Computed values

## GeO6Si2 in C222, no. 21, at p = 8 GPa
DFT (r2SCAN) results
calculated energy gap: 5.46 eV

## Fe5Pd3Pt2 in R-3m, no. 166, using the Fe5Mn3Pt2 cell parameters
DFT (PBE) results
magnetic moment: 1.64 μB/atom

## TaTe8V in P422, no. 89
SevenNet-l3i5 (machine-learned potential) results
V/N: 30.8 Å³ per atom

## CrF4In in P-43m, no. 215
DFT-LDA results
formation energy per atom: -2.05 eV atom⁻¹

## Nb2O9Pb4 in P-3m1, no. 164
SevenNet-l3i5 (machine-learned potential) results
V/N: 16.5 Å³ per atom

## Hf2O8SiZr in Cm, no. 8, at p = 2.5 GPa
HSE06@PBE results
calculated direct gap Eg,dir: 5.572 eV

## vacancy-ordered double perovskite Cl6Cs2Ti, at p = 4.5 GPa
PET-OMat-S+D3(BJ) (machine-learned potential) results
remark: without LO-TO splitting
maximum zone-center phonon frequency (no LO-TO splitting): 337 cm-1

## Ca3P4 in Fdd2, no. 43
DFT (PBE) results
hole effective mass (harmonic mean over directions): 1.306 m0
G_VRH: 30.86 GPa
Hill Young's modulus EH: 76.47 GPa
Voigt-Reuss-Hill Poisson ratio ν_VRH: 0.239
longitudinal acoustic velocity (polycrystalline average): 5.939 km s⁻¹

## MoCrO3S3 in Pm, at 3 GPa
vdW-DF2 results
V/N: 20.0 Å³ per atom

## Ge4Ni2PdPt in Pm, no. 6, +2% biaxial strain parallel to (001)
WC results
remark: doubtful: the average over energy may be far from the value at the Fermi level itself, and can even change the other way
density of states within about 0.2 eV of the Fermi energy: 0.294 states/eV per atom

## B2 AuMg in Pm-3m, no. 221
DFT-LDA results
density of states within about 0.2 eV of the Fermi energy: 0.282 states/eV per atom
average band velocity magnitude at EF: 13.46 10⁵ m/s

## BaFe2S4 in P6_322, no. 182, uniaxially strained by -2% along [11-20]
DFT (PBEsol) results
magnetic moment: 0.00 μB/atom

## Bi2FeO6Sc in R3, no. 146
SevenNet-0 (machine-learned potential) results
elastic modulus C44: 37.65 GPa
Voigt-Reuss-Hill Poisson ratio ν_VRH: 0.286
longitudinal acoustic velocity (polycrystalline average): 4.174 km s⁻¹
transverse elastic wave velocity in the polycrystal: 2.284 km s⁻¹
elastic-constant Debye temperature TD: 318.8 K

## HfN2Nb in P-6m2, no. 187
PET-OMAD-S (machine-learned potential) results
elastic modulus C44: 127.3 GPa
Voigt-Reuss-Hill Poisson ratio ν_VRH: 0.277
longitudinal acoustic velocity (polycrystalline average): 6.271 km s⁻¹
transverse elastic wave velocity in the polycrystal: 3.485 km s⁻¹
elastic-constant Debye temperature TD: 521.5 K

## O6PbSr2Zr in P4/mmm, no. 123, at p = 3 GPa
MACE-MPA-0+D3(BJ) (machine-learned potential) results
V/N: 14.6 Å³ per atom

## ordered Hf0.75Zr0.25O2 in Pmm2, no. 25, [010] axis strained by +3%, remaining dimensions unchanged
optB88-vdW results
calculated energy gap: 4.28 eV

## CdF2, sheet, +0.8% uniaxial strain along a shortest lattice vector
DFT (PBE) results
VBM depth below vacuum: 8.75 eV

## AuZn3 in Pm-3m, no. 221, using the AuCu3 cell parameters
DFT (PBEsol) results
remark: doubtful
density of states within about 0.2 eV of the Fermi energy: 0.194 states/eV per atom

## N2OSi2 in Cmc2_1, no. 36, [100] axis strained by +2%, remaining dimensions unchanged
GW (G₀W₀@PBE) results
calculated direct gap Eg,dir: 6.746 eV

## ZnSnAl4O8 in C2/m, +1.5% biaxial strain in the (001) plane
DFT (PBEsol) results
energy difference ΔE with respect to the unstrained lattice: 3.872 meV per atom
mean in-plane stress σ∥ (positive = tensile): 4.105 GPa

## ordered Hf0.25Zr0.75Si in Pm, no. 6, strained +2.4% in shear between [100] and [010]
MS2 results
density of states within about 0.2 eV of the Fermi energy: 0.239 states/eV per atom

## ordered Hf0.75Zr0.25 in Pmm2, no. 25, -1.2% biaxial strain parallel to (010)
DFT (PBEsol) results
lowest zone-centre optic mode frequency (negative when imaginary): 67.22 cm-1

## hexagonal CdTe, initially wurtzite
PBEsol+D3(BJ) results
formation energy per atom: -0.20 eV atom⁻¹
measured: CdTe (F-43m): formation enthalpy = -92 kJ/mol, or -0.477 eV/atom (298 K)

## Co3NiRu in R3m, no. 160
DFT (r2SCAN) results
magnetic moment: 1.31 μB/atom